Calculated properties

crystal, space group, system, method, remark, result, lab value
monoclinic Re3S5Te, "Cm, No. 8", -, r2SCAN+D3(BJ), without LO-TO splitting, top zone-centre optical mode 401 1/cm, -
rhombohedral AlScN2, "R3m, No. 160", (0001) in-plane biaxial strain of +2%, DFT-HSE06, -, calculated E_g (direct) 4.282 eV, -
cubic Cu4ScMg, "F-43m, No. 216", +2% [111] uniaxial strain, OFR2, -, density of states within about 0.2 eV of the Fermi energy 0.521 states/eV per atom; energy relative to the unstrained structure 2.607 meV/atom; axial stress under uniaxial loading (tensile positive) 3.527 GPa, -
Rh3P3I5Cl, P31m, -, r2SCAN+D3(BJ), -, atomic volume 24.8 Å^3/atom, -
LiNaAl2S4, I-4, -, vdW-DF-cx, doubtful: it relaxed to a cell whose proportions differ from the given one's by over 8%, enthalpy of formation -1.43 eV/atom, -
triclinic AlInAg2S2Se2, "P1, No. 1", -, DFT-r2SCAN, -, lowest zone-center optical phonon frequency (negative if imaginary) 29.08 1/cm, -
rhombohedral NiFe7, "R-3m, No. 166", -, DFT-PBEsol, -, c13 97.58 GPa; c33 347.9 GPa; c44 81.59 GPa; max. atomic spin moment m_s 2.522 μB; polycrystalline Poisson's ratio ν (Hill average) 0.282; polycrystalline longitudinal elastic wave velocity v_l 5.943 km/s, -
orthorhombic GaAl3P2As2, "Amm2, No. 38", +0.8% [100] uniaxial strain, DFT-PBEsol, -, lowest zone-center optical phonon frequency (negative if imaginary) 73.04 1/cm, -
cubic CaF2, "Fm-3m, No. 225", shear strain of +3.38% between the [110] and [001] directions, DFT-PBEsol, -, low-frequency dielectric constant 8.1, "unstrained CaF2 (fluorite, Fm-3m): static permittivity = 6.81"
tetragonal Pt2FeMg, "P4/mmm, No. 123", "+1% (001) biaxial strain, out-of-plane dimension fixed", DFT-PBEsol, -, density of states within about 0.2 eV of the Fermi energy 0.531 states/eV per atom; mean magnitude of the group velocity on the Fermi surface 4.936 10⁵ m/s; spin polarisation in the vicinity of the Fermi level -47.89 %; max. atomic spin moment m_s 3.016 μB; energy relative to the unstrained structure 3.325 meV/atom; direction-averaged in-plane stress σ_ip (positive for tension) 3.712 GPa, -
monoclinic HgZnO2, "C2/c, No. 15", (001) in-plane biaxial strain of -4.5%, DFT-r2SCAN, -, unit cell dimension a 12.03 angstrom; lattice constant b 3.001 angstrom; lattice constant c 5.831 angstrom; crystal density 9.659 g/cm3; average nearest-neighbour interatomic distance 2.018 angstrom; shortest bond length from Hg to its first coordination sphere 2.011 angstrom, -
Cs4ZnP2, R-3m, +1.6% biaxial strain in the (0001) plane, DFT-HSE06, -, calculated band gap 1.42 eV, -